Simulation summary

Q: What does r²SCAN give for Sr2CoOsO6 in I4/m?
A: The magnetic moment is 0.52 μB/atom.

Q: What does PET-OMat-S (machine-learned potential) give for Sb substituting for Ge (site 2 of 5) in Sn2Ge5 in P-1 (1 in 20)?
A: The substitutional energy is 0.37 eV.

Q: What does GW (G₀W₀@HSE06) give for SiN2 in Pa-3?
A: The calculated largest gap near EF is 7.382 eV and the calculated energy separation between the highest filled and lowest empty states is 7.382 eV.

Q: What does r²SCAN give for layered perovskite strontium pyroniobate in Cmc2_1?
A: The ΔHf is -3.25 eV atom⁻¹.

Task: estimate the HSE06 result for neutral interstitial Ar in Na3PuO4 in Fmmm (32 atoms per supercell).
Answer: calculated largest gap near EF 1.113 eV, calculated energy separation between the highest filled and lowest empty states 0.679 eV, net spin magnetic moment per cell 12 Bohr magnetons and largest on-site spin moment 2.828 Bohr magnetons

Task: estimate the PBEsol result for the (110) surface plane of Mg2Y3Ag in P4/mmm (t_film = 7.8 Å).
Answer: work function φ 3.56 eV

Q: What does HSE06 give for the (100) surface of V2Pd in P4/nmm (4.4 Å film) (remark: doubtful: it includes the strain energy of another functional's geometry)?
A: The surface energy per unit area is 2.25 J/m².

Task: estimate the HSE06 result for the (110) surface plane of ordered Mg0.5Zn0.5Te in I-42d (t_film = 11.1 Å).
Answer: average nearest-neighbour interatomic distance 2.659 Å, slab thickness d between the centres of the outermost atoms 9.415 Å and shortest nearest-neighbor distance 2.584 Å